Calculated properties

amorphous Zr0.8Co0.2 was studied in r2SCAN (remark: a learned potential made the glass), where its volumetric mass density equals 6.87 g/cm^3.
amorphous Cu14Mo19Ni67 was studied in r2SCAN (remark: a learned potential made the glass), where its mass per unit volume equals 9.434 g/cm^3, its mean coordination number (MCN) equals 12.275, its mean bond length equals 2.539 Å and its formation energy equals 0.145 eV per atom.
amorphous Fe59Mn17Mo8Ta16 was studied in r2SCAN (remark: a learned potential made the glass; some cells are partly ordered), where its volumetric mass density equals 9.75 g/cm^3.
Within r²SCAN+rVV10, amorphous As22Sb39Te39 (remark: a learned potential made the glass) is found to have a volumetric mass density of 5.79 g/cm^3.
Within r2SCAN, amorphous Hf25Ni55Zr20 (remark: a learned potential made the glass) is found to have a volumetric mass density of 10.1 g/cm^3.
amorphous Se56Si44 was studied in r²SCAN+rVV10 (remark: a learned potential made the glass), where its mass per unit volume equals 3.191 g/cm^3, its Young's modulus (Y) equals 23.245 GPa, its mean coordination number (MCN) equals 2.883, its mean bond length equals 2.310 Å and its formation energy equals -0.291 eV per atom.
Within r²SCAN+rVV10, amorphous Zr41Hf37Ge22 oxide (remark: a learned potential made the glass) is found to have a volumetric mass density of 6.68 g/cm^3.
amorphous Ge25In20As6Se49 was studied in r²SCAN+rVV10 (remark: a learned potential made the glass), where its volumetric mass density equals 5.20 g/cm^3.